Task: estimate the vdW-DF-cx result for Ba3Be3As2PH3 [R3] (remark: doubtful: it includes the strain energy of another functional's geometry).
Answer: ΔE$_{f}$ -0.77 eV per atom

Q: What does PET-OMat-S (machine-learned potential) give for the neutral point defect Sn$_{i}$ in SnGe$_{7}$Si$_{4}$ [Pm, No. 6] (24-atom supercell, referenced to the pure elements) (remark: doubtful: the cell, or its vacuum, may be too small for this result)?
A: The ΔE$_{f}$ is 3.14 eV.

Q: What does rVV10 give for the point defect Ge$_{Ga}$ (12-fold site) in Ga$_{5}$IrHf [P4/mmm, No. 123] (5% Ge substitution)?
A: The DOS near E$_{F}$ (about ±0.4 eV) is 0.369 states/eV per atom.

Q: What does r2SCAN meta-GGA give for the point defect Sb$_{Ga}$ (site 1 of 2) in AlGaInP$_{3}$ [Pm, No. 6] (1 in every 4 substituted)?
A: The lattice parameter a is 7.003 Å, the cell length b is 4.018 Å, the length of lattice vector c is 9.711 Å, the average distance from the impurity site to the 4 nearest atoms is 2.648 Å and the volume change per atom is 3.206 %.